Computed values

compound & symmetry & system & theory & γ_surf [J/m2] \\
\hline
Au4LuZr & C2/m & (100) slab, d_slab = 13.3 Å & PET-MAD-S 1.6 (machine-learned potential) & 1.45 \\